DFT results

[PET-OMAD-S (machine-learned potential)] Sc2In2BN5 [R3m] (remark: without LO-TO splitting): highest zone-center phonon = 676 cm-1
[PBEsol] Na₂ScInCl₆ [R3], +2.25% uniaxial strain along [1-100]: calculated smallest direct gap = 2.581 eV